| crystal | case | theory | remark | result |
|---|---|---|---|---|
| Si(111) with one H on each top Si atom | etch step (*Si)SiH2Cl → *SiH + SiHCl(g) (SiHCl leaving), 1.15 nm² cell | RPBE//r2SCAN+rVV10 | r2SCAN+rVV10 missed its lab check on barriers; the products lie above the transition state; the saddle covers only part of the step | forward activation energy 1.70 eV; overall energy barrier, desorption included (largest energy rise from any state to any later state) 1.81 eV |
| methylated amorphous SiO2 with 2.8 Si-CH3/nm² and 1.4 OH/nm² (model of SiOCH) | reaction O-H* + hexyne → O-(hexyne·H)* (hexyne = 3-hexyne), 1.45 nm² cell | optB88-vdW//r2SCAN+rVV10 | r2SCAN+rVV10 missed its lab check on barriers; one patch of a glass that a learned potential made; the slab may have a lower form | energy barrier with respect to the adsorbed state 1.90 eV; transition-state energy referenced to the reactants at infinite separation 0.96 eV |